formula, system, functional, remark, net number of Mo atoms deposited per unit area per cycle at 100 °C [atoms/nm²], net number of Mo atoms deposited per unit area per cycle at 200 °C [atoms/nm²], net number of Mo atoms deposited per unit area per cycle at 300 °C [atoms/nm²], net number of Mo atoms deposited per unit area per cycle at 400 °C [atoms/nm²]
thermal ALD of Mo on Mo(110) using MoCl₄ and HCOOH, "doses: 10 Pa for 2 s then 100 Pa for 10 s, with 5 s purges", a mean-field microkinetic model on r2SCAN+rVV10//rev-vdW-DF2 (worse than guessing on published processes), "this model missed its lab check; no growth of Mo, with solid MoCl2 favoured; that may be false, as this functional puts deposition too far uphill", 0.00, 0.00, 0.00, 0.00